compound  symmetry  system  method  remark  magnetic moment per atom [μB/atom]
TaRuFe4  F-43m  -  AM05  -  1.3
VFeIrPt  Pmmm  -  r2SCAN-L  doubtful  0.4
AgNi7  P4/mmm  -  vdW-DF-cx  -  0.5
gadolinium oxysulfide (Gd2O2S)  P-3m1  with the lattice vectors of Er2O2S  WC  -  2.8
Ti3Mn2Fe  P4/mmm  under biaxial strain of +3% in the (001) plane  LDA (VWN)  -  0.1
Rb2VF4  I4/mmm  +1% biaxial strain in the (001) plane, other dimensions held  WC  -  0.0
Eu3Bi2  P-3m1  -  PBEsol+D3(BJ)+U+SOC  -  4.2
Ir4Co  I4/m  -  LDA  -  0.2